Calculated properties

formula  symmetry  case  functional  remark  result
Sc30Ti6N36F  P1  non-spin-polarized  r2SCAN  -  calculated bandgap energy 0.00 eV
MgZn3Te4  I-42m  -  r2SCAN  -  heat of formation -0.68 eV per atom
Cu3AsSe3S  Cm  -  HSE06  -  heat of formation -0.25 eV per atom
LaAl3O6  C2/c  -  r²SCAN+U, at the ground state's structure  -  Ce(III) 5d level depth below E_C (est.) -0.05 eV
Sb2TeS2  R3m  -  r²SCAN+rVV10  -  atomic volume 26.9 Å³/atom
Hf3Nb2Al3  P63/mcm  -  r2SCAN  -  mass density 8.84 g/cm^3; energy above the convex hull of competing phases 11 meV atom⁻¹; cohesive energy E_c 5.73 eV per atom; DOS at E_F 0.64 per eV per atom
Pt3Rh2Se10  P-3m1  -  r²SCAN+rVV10  -  mass density 8.64 g/cm^3; energy above the convex hull of competing phases 27 meV atom⁻¹; cohesive energy E_c 4.25 eV per atom; DOS at E_F 0.30 per eV per atom
Ca3Cu2Al7  R-3m  (01-15) surface  r2SCAN  -  workfunction 3.44 eV
Ca6Mg2Cd  P-62m  -  r²SCAN+rVV10  -  average surface energy of the equilibrium crystal shape 0.625 J m⁻²; area fraction of the dominant facet family in the Wulff shape 40 %; equilibrium morphology flatness 1; elongation of the equilibrium crystal shape 1; sphericity of the Wulff shape 0.96; formation energy of a 5 nm nanoparticle 0.073 eV per atom
Zr3Te  I-4  -  r2SCAN  -  heat of formation -0.58 eV per atom
ZnZr6N4  P63/mmc  -  r2SCAN  -  mass density 6.88 g/cm^3; energy above the convex hull of competing phases 104 meV atom⁻¹; cohesive energy E_c 6.40 eV per atom; DOS at E_F 0.59 per eV per atom
La7GaNb24O72  Cm  -  HSE06  -  calculated bandgap energy 3.42 eV
NaZnGe  Imm2  (011) surface, sites: 1  RPA, on RPBE's structures  relaxed again to a volume 11% larger than its try's  RPA adsorption energy of H -0.39 eV
NaAg2SbO4  P4122  -  r2SCAN  -  shear modulus G 32.3 GPa; Young modulus 85.4 GPa
alpha-MnMoO4(110) slab  C2/m  -  r²SCAN+U  -  adsorption energy of H2O at a cation site -0.59 eV; adsorption energy of NH3 at a cation site -0.80 eV; adsorption energy difference (H2O minus NH3) at a metal or metalloid cation site 0.21 eV
W2Mo  Fmmm  -  r2SCAN  -  K_0 304 GPa
Sb7(PF6)F34(001) slab  P-1  -  r²SCAN+rVV10  -  E_surf 0.13 J m⁻²
Mn2VGa  Fm-3m  -  r2SCAN  -  heat of formation -0.31 eV per atom
Mn2Si  P63/mmc  (11-20) surface  r2SCAN  -  workfunction 4.22 eV
rock-salt CdS  Fm-3m  interstitial H  the study of a defect (r²SCAN+rVV10, against HSE06's band edges)  -  defect formation energy of interstitial hydrogen in the +1 charge state for E_F at the top of the valence band 0.39 eV; defect formation energy E_f (E_F at midgap, most favorable chemical potentials) 1.01 eV
Pb2MoO5  C2/m  -  r²SCAN+rVV10  -  self-trapped electron level depth 1.42 eV; electron self-trapping energy 0.48 eV; self-trapping energy of a metal- or metalloid-centered electron polaron 0.48 eV
MgZnFe2Ti2(PO4)6  R3  -  r²SCAN+U  -  mass density 3.32 g/cm^3; energy above the convex hull of competing phases 8 meV atom⁻¹
CsYHgTe3  Cmcm  -  r²SCAN+rVV10  -  heat of formation -1.20 eV per atom
Sr2ZrSn(BO3)4  R-3  -  r2SCAN  -  self-trapped electron level depth 2.56 eV; electron self-trapping energy 0.83 eV; self-trapping energy of a metal- or metalloid-centered electron polaron 0.83 eV
TbFeAl  Amm2  (110) surface  r2SCAN  -  E_surf 1.40 J m⁻²
CrB-type YGe  Cmcm  dilute In solute  r2SCAN  -  In solution enthalpy 0.07 eV; solution enthalpy ΔH_sol of In at the solid solubility limit 0.36 eV; In solute misfit volume ΔV 10.5 Å³
Al2IrO6  P42/mnm  -  r²SCAN+rVV10  -  highest magnetic moment on any atom 0.34 μB; saturation magnetization 0.00 T; absolute value of the spin polarization at E_F 0.00 %; magnetic energy difference ΔE = E_other − E_FM (lowest-energy other order) -14 meV per magnetic atom
HgCdTe2(112) slab  P-4m2  -  r2SCAN  -  E_surf 0.21 J m⁻²
Sr16ZrGe15O48  Fm-3m  (100) surface  r2SCAN  -  E_surf 1.20 J m⁻²
BaPd2Au3(10-10) slab  P6/mmm  slab: large  r2SCAN  -  adsorption energy E_ads of S at the r2SCAN level -1.62 eV
SrBiO2(NO3)  Cmcm  (130) surface  r2SCAN  -  E_surf 0.47 J m⁻²
Zr2TiN3  P-3m1  -  r2SCAN  -  minimum plasma frequency over all directions 6.71 eV; plasma frequency maximized over polarization directions 7.30 eV; rms group velocity of electrons at the Fermi energy 7.63 10⁵ m/s; resistivity–MFP product 8.3 10⁻¹⁶ Ω m²; ρλ along the best axis 7.9 10⁻¹⁶ Ω m²; resistivity times electron mean free path along the axis where the product is largest 8.5 10⁻¹⁶ Ω m²